* hexagonal RbSrAu10 in #191: AM05 (remark: doubtful: it includes the strain energy of another functional's geometry) energy of mixing from RbAu5 and SrAu5 in the P6/mmm structure 7.086 meV/atom